Li2Ag2TiS4 (space group I-42m, #121); GGA-PBEsol; volume: 20.2 Å³ per atom
YRhPdZn (space group F-43m, #216); OFR2; energy of formation: -0.64 eV per atom